Within DFT (r2SCAN), Ni3ZnAlGe5 (space group No. 71) is found to have a density of 7.11 g/cm³, an energy above competing phases of 145 meV/atom, a cohesive energy of 3.95 eV/atom and a states at Fermi level of 0.31 per eV per atom.
Within TASK, La2YWO3N3 (space group No. 4) is found to have a calculated excess of the least direct gap over the band gap in TASK of 0.12 eV.
LiPo4Te3 (space group No. 221) was studied in r2SCAN+rVV10, where its calculated band gap equals 0.00 eV.
Within r2SCAN+U, Fe5O6 (space group Cmc21) is found to have a calculated Kane energy of the transition across the least direct gap of 0.06 eV, a calculated height of the onset of absorption above the band gap of 1.32 eV, a birefringence at 589 nm of 0.101 and a refractive index at 589 nm of 2.83.